GGA-PBEsol gives SrZnC2O6 (R-3) a bulk modulus B0 of 93 GPa.
HSE06+D3(BJ) gives AuAsCO (P2_1/m) a bulk modulus B0 of 13 GPa.
GGA-PBEsol predicts that Li3AlGa2O6 (P-31m) has a bulk modulus B0 of 131 GPa.
MACE-MPA-0 (machine-learned potential) gives HfSn2C3 (P3m1) a bulk modulus B0 of 126 GPa.
HSE06+D3(BJ) gives VIn3O4Cl4 (Fmm2) a bulk modulus B0 of 42 GPa.
MACE-MPA-0 (machine-learned potential) gives TiCu3 (P63/mmc) a bulk modulus B0 of 129 GPa.
MACE-MPA-0 (machine-learned potential) gives Sc3As2S (P-3m1) a bulk modulus B0 of 84 GPa.
PET-OMAD-S (machine-learned potential) predicts that SrAuZnGa2 (I-4m2) has a bulk modulus B0 of 64 GPa.